Computed values

| crystal | system | functional | remark | result |
|---|---|---|---|---|
| free-standing (101)-oriented anatase TiO₂ film (I41/amd, 6 cation layers thick) | 2×1 cell, bare, doped with 2 Sm for Ti and 1 O vacancy per 39 Å² cell, dopants in the second cation layer | LDA on r²SCAN+rVV10 geometries | not checked against measurements | solution energy (taking up bixbyite Sm2O3 and giving off rutile TiO2) 0.795 eV per Sm; change in E_vac(dopant side) − E_vac(far side) due to doping -0.54 eV |
| unsupported (1̄11) nanosheet comprising 6 cationic layers of m-HfO₂ (P21/c) | bare, doped with 2 Sm for Hf and 1 O vacancy per 44 Å² cell, dopants in the second cation layer | one-shot HSE06 on r²SCAN+rVV10 orbitals and geometries | not checked against measurements; includes a move of the O vacancy to the surface | solution energy of Sm taking up bixbyite Sm₂O₃ and giving off monoclinic HfO₂ 0.394 eV per Sm |